{"formula": "Mg3HfO5", "sg": "P2_1/c", "xc": "r2SCAN meta-GGA", "formation enthalpy [eV atom⁻¹]": -3.21}
{"formula": "HfTaCo2", "sg": "Fm-3m", "xc": "r2SCAN meta-GGA", "formation enthalpy [eV atom⁻¹]": -0.27}
{"formula": "Lu2ZnS4", "sg": "Fd-3m", "xc": "r2SCAN meta-GGA", "mean atomic volume [Å³/atom]": 22.4}
{"formula": "FeCoGe2", "sg": "C2/m", "xc": "r2SCAN meta-GGA", "ρ_calc [g/cc]": 8.02, "formation energy ΔE_cp relative to the most competing phases [meV per atom]": 130, "atomization energy per atom [eV atom⁻¹]": 4.27, "density of states at the Fermi energy [per eV per atom]": 0.42}
{"formula": "Ag2CrSi", "sg": "P4/nmm", "xc": "r2SCAN meta-GGA", "formation enthalpy [eV atom⁻¹]": -0.06}
{"formula": "ZrTi3Cr2Mn3Fe3 (10-11)", "sg": "P3m1", "xc": "r2SCAN meta-GGA", "γ_surf [J/m2]": 2.35}
{"formula": "Y2Br3", "sg": "C2/m", "xc": "r2SCAN+rVV10", "K_0 [GPa]": 28}
{"formula": "Cs3Er2Br3Cl6", "sg": "P-3m1", "xc": "HSE06 hybrid DFT", "remark": "4f levels left out", "calculated electronic band gap [eV]": 5.71}
{"formula": "Sr4SnO5", "sg": "P2_1/c", "xc": "r2SCAN meta-GGA", "mean atomic volume [Å³/atom]": 17.2}
{"formula": "Re3C", "sg": "R-3m", "xc": "r2SCAN meta-GGA", "ρ_calc [g/cc]": 19.06, "formation energy ΔE_cp relative to the most competing phases [meV per atom]": 420, "atomization energy per atom [eV atom⁻¹]": 7.20, "density of states at the Fermi energy [per eV per atom]": 0.77}
{"formula": "Cd2Sc2O5", "sg": "P-1", "xc": "r2SCAN meta-GGA", "ρ_calc [g/cc]": 5.62, "formation energy ΔE_cp relative to the most competing phases [meV per atom]": 69, "atomization energy per atom [eV atom⁻¹]": 5.34}
{"formula": "Sr2YMn2FeO9", "sg": "P-3c1", "xc": "HSE06 hybrid DFT", "net magnetization [μB per atom]": 0.00}
{"formula": "YPtTiTe5", "sg": "P-1", "xc": "r2SCAN+rVV10", "ρ_calc [g/cc]": 6.85, "formation energy ΔE_cp relative to the most competing phases [meV per atom]": 114, "atomization energy per atom [eV atom⁻¹]": 4.35, "density of states at the Fermi energy [per eV per atom]": 0.09}
{"formula": "ScVWO7", "sg": "R-3m", "xc": "r2SCAN+rVV10", "formation enthalpy [eV atom⁻¹]": -2.75}
{"formula": "YMnAsTe (001)", "sg": "Pmmn", "xc": "r2SCAN+rVV10", "ionization energy [eV]": 5.56}
{"formula": "BaMnF4", "sg": "Cmc2_1", "xc": "r2SCAN+U", "calculated min. direct gap [eV]": 4.18}
{"formula": "Ti2Au5As2", "sg": "P2_1/m", "xc": "r2SCAN+rVV10", "formation enthalpy [eV atom⁻¹]": -0.44}
{"formula": "TiVO4(NO3)", "sg": "Pmmn", "xc": "r2SCAN+rVV10", "mean atomic volume [Å³/atom]": 13.9}
{"formula": "GaMo3O6", "sg": "R-3", "case": "spin polarisation off", "xc": "r2SCAN meta-GGA", "calculated electronic band gap [eV]": 0.18}
{"formula": "NaCrP2S6", "sg": "Fdd2", "xc": "r2SCAN meta-GGA", "current spin polarization along the optimal direction [%]": 0.00, "maximum altermagnetic splitting ΔE_max [eV]": 0.00, "mean altermagnetic band splitting [eV]": 0.000, "altermagnetic (AM) stabilisation energy ΔE = min(E_non-AM) − min(E_AM) [meV per magnetic atom]": -4.3}
{"formula": "GeMoO4", "sg": "P2/c", "xc": "r2SCAN meta-GGA", "calculated electronic band gap [eV]": 0.14}
{"formula": "GaTcO4 (110)", "sg": "I4_1md", "xc": "r2SCAN meta-GGA", "vacuum work function [eV]": 6.21}
{"formula": "Si5C2O14", "sg": "P-4n2", "xc": "PBE0", "calculated electronic band gap [eV]": 8.37}
{"formula": "BaAuP", "sg": "P6_3/mmc", "xc": "r2SCAN+rVV10", "mean atomic volume [Å³/atom]": 25.4}